Computed values

Within DFT (r2SCAN), orthorhombic YScCr₂B₈ (space group Pmc2₁) is found to have a resistivity–mean free path product along the worst axis of 284 ×10⁻¹⁶ Ω m² and a spin polarisation of the current of 5 %.

Within r2SCAN + SOC, monoclinic Ca₂GeSe₄ (space group P2₁) is found to have a SOC-induced valence-band spin splitting of 39 meV, a spin-splitting parameter α of the valence band of 0.46 eV Å and a spin-orbit-induced spin splitting in the conduction band of 0.00 meV.

rhombohedral Cd₃GeCl₈ (space group R3̄m) was studied in r2SCAN + SOC, where its SOC-induced valence-band spin splitting equals 0.00 meV, its spin-splitting parameter α of the valence band equals 0.00 eV Å, its spin-orbit-induced spin splitting in the conduction band equals 0.00 meV and its linear spin-splitting coefficient of the conduction band equals 0.00 eV Å.

Within DFT (r2SCAN), α-Cu2P2O7 (space group C2/c) is found to have an elastic stiffness C11 of 90.6 GPa, an elastic stiffness C12 of 46.0 GPa, an elastic stiffness C13 of 62.3 GPa, an elastic stiffness C22 of 277 GPa, an elastic stiffness C23 of 126 GPa and an elastic stiffness C33 of 213 GPa.

KTl2Sc3F12 (space group R-3m) was studied in DFT (r2SCAN), where its E(VB) − E(VB−1) equals 0.30 eV.

KHgPS4 (space group P21/m) was studied in r2SCAN+rVV10, where its centroid of the occupied S 3p PDOS (E_VBM = 0) equals -2.35 eV.

Within r2SCAN+rVV10, monoclinic CsAgOsCl₆ (space group C2) is found to have a mean atoms-in-molecules (AIM) charge on Cs of 0.90 e, a mean atoms-in-molecules (AIM) charge on Ag of 0.63 e, a mean atoms-in-molecules (AIM) charge on Os of 1.54 e and a mean atoms-in-molecules (AIM) charge on Cl of -0.51 e.

CsNaCdS2 (space group I-4m2) was studied in r2SCAN+rVV10, where its ΔHf equals -1.17 eV atom⁻¹.

tetragonal HfTi₈ (space group I4/mmm) was studied in DFT (r2SCAN), where its imaginary part of the interband dielectric function at 0.5 eV equals 26, its imaginary part of the interband dielectric function at 0.75 eV equals 30, its imaginary part of the interband dielectric function at 1 eV equals 37, its imaginary part of the interband dielectric function at 1.25 eV equals 33, its imaginary part of the interband dielectric function at 1.5 eV equals 24 and its imaginary part of the interband dielectric function at 2 eV equals 16.

Within r2SCAN+U, monoclinic Pu₂Cl₂F₃ (space group C2/m) is found to have a net magnetic moment μ of 0.00 Bohr magnetons per atom.

hexagonal La₂Ni₃Ga₆ (space group P6̄2m) was studied in DFT (r2SCAN), where its La 5d partial density of states at the Fermi level per eV per La atom equals 0.65, its La 4f partial density of states at the Fermi level per eV per La atom equals 0.083, its Ni 3d partial density of states at the Fermi level per eV per Ni atom equals 0.47, its Ga 4s partial density of states at the Fermi level per eV per Ga atom equals 0.043 and its Ga 4p partial density of states at the Fermi level per eV per Ga atom equals 0.37.

Within DFT (r2SCAN), orthorhombic Sc₃ZnN (space group Cmmm) is found to have an atomic volume of 17.0 A^3/atom.

orthorhombic La₃Zn₂Ga₉ (space group Immm) was studied in DFT (r2SCAN), where its reflectance at 450 nm equals 61 %, its reflectance at 550 nm equals 61 %, its reflectance at 633 nm equals 62 % and its reflectance at 650 nm equals 62 %.

Within DFT (r2SCAN), orthorhombic Ca₃Y₃Pd₄ (space group Amm2) is found to have a bare intraband plasma frequency ħω_p of 2.60 eV, a minimum principal-axis bare plasma energy ħω_p,min of 2.35 eV, an energy of the lowest plasmon mode of 7.33 eV, a negative of the ratio of the real to the imaginary part of the permittivity at 633 nm of 0.40, a solar absorptance of an opaque sample of 40 % and a light transmittance τv of a 10 nm layer of 37 %.

Within DFT (r2SCAN), tetragonal TaCu₂Zn (space group P4mm) is found to have an absolute value of eQV_zz/h at the zinc nucleus of 5.21 MHz and a highest nuclear quadrupole resonance frequency of zinc of 1.56 MHz.

Ba3Cu2HgO6 (space group P4/mmm) was studied in r2SCAN+U, where its E_hull equals 20 meV atom⁻¹, its density equals 6.71 g/cm^3 and its formation energy E_f calculated with spin–orbit coupling (SOC) equals -1.884 eV atom⁻¹.

tetragonal Ta₂MoRh (space group P4/mmm) was studied in DFT (r2SCAN), where its absolute value of eQV_zz/h at the molybdenum nucleus equals 3.11 MHz, its highest nuclear quadrupole resonance frequency of molybdenum equals 0.933 MHz, its principal EFG component Vzz at the Rh site equals -8.28 ×10²¹ V/m² and its EFG asymmetry (Rh) equals 0.00.

Within DFT (r2SCAN), tetragonal ordered BaIn₃.₅Ga₀.₅ (space group P4̄m2) is found to have an absorption cross section per unit volume of a small sphere in water from 400 to 700 nm of 12 μm²/μm³ and an absorption cross section per unit volume of a small sphere in water from 700 to 1350 nm of 4.9 μm²/μm³.

rhombohedral IrCu₃ (space group R3̄m) was studied in DFT (r2SCAN), where its mean atoms-in-molecules (AIM) charge on Ir equals -0.29 e and its mean atoms-in-molecules (AIM) charge on Cu equals 0.10 e.

tetragonal CaZrIr (space group P4/nmm) was studied in DFT (r2SCAN), where its rigidity modulus equals 15.2 GPa, its modulus of elasticity equals 42.6 GPa, its transverse contraction ratio equals 0.40, its density equals 7.25 g/cm^3, its bulk modulus −V(∂P/∂V) equals 71.6 GPa and its universal anisotropy index (5G_V/GR + KV/KR − 6) equals 6.5.

cubic HfNiPdSn (space group F4̄3m) was studied in DFT (r2SCAN), where its optical dielectric constant (real part, 633 nm) equals 4.6 and its imaginary part of the dielectric constant at a wavelength of 633 nm equals 20.

La2Cu4Ge3Si (space group P-4m2) was studied in DFT (r2SCAN), where its distance between the nearest copper and germanium atoms equals 2.44 Å, its distance between the nearest copper and silicon atoms equals 2.44 Å and its distance between the nearest lanthanum and germanium atoms equals 3.22 Å.

monoclinic MnV₂S₄ (space group C2/m) was studied in DFT (r2SCAN), where its K/G equals 1.55, its vl equals 5.97 km s⁻¹, its sound velocity vT (shear mode) equals 3.51 km s⁻¹, its average sound velocity equals 3.89 km s⁻¹, its Debye temperature TD equals 448 K and its κ_min equals 1.1 W/m-K.

Within DFT (r2SCAN), GdNiZn (space group P-62m) is found to have a rigidity modulus of 33.1 GPa, a modulus of elasticity of 88.5 GPa, a transverse contraction ratio of 0.34, a density of 8.71 g/cm^3, a bulk modulus −V(∂P/∂V) of 90.7 GPa and a universal anisotropy index (5G_V/GR + KV/KR − 6) of 0.24.